Computed values

Compound, System, Functional, Remark, "Common logarithm of the net per-site reaction rate in s⁻¹ at 150 °C, competition from other reactions ignored", "Common logarithm of the net per-site reaction rate in s⁻¹ at 250 °C, competition from other reactions ignored", "Common logarithm of the net per-site reaction rate in s⁻¹ at 350 °C, competition from other reactions ignored"
a-SiO2 with an OH site density of 4.1 sites/nm², "reaction O-[C3H9Si]* + Y(MeCp)3 → O-Y(MeCp)2* + [C3H9Si]MeCp (Y(MeCp)3 = tris(methylcyclopentadienyl)yttrium) at a full inhibitor layer of (dimethylamino)trimethylsilane (bound by SiMe3(NMe2) + H* → SiC3H9* + C2H7N; 2.8 per nm²), less one molecule per cell,, 1.45 nm² cell, gas at 10 Pa", transition-state theory on HSE06-D3(BJ)//r2SCAN+rVV10, "not checked against measurements; a higher saddle may lie on the way; from a constrained structure, not a true saddle; one patch of a glass that a learned potential made; the slab has a lower form; with estimated vibrations", -34.7, -28.7, -24.6